Calculated properties

HSE06 predicts that ordered Ag3Si0.5Ge0.5Te4 in Pm, no. 6 (remark: doubtful: it includes the strain energy of another functional's geometry) has a ΔE_mix vs. Pmn21 Ag3SiTe4 and Pmn21 Ag3GeTe4 of 0.003 meV/atom.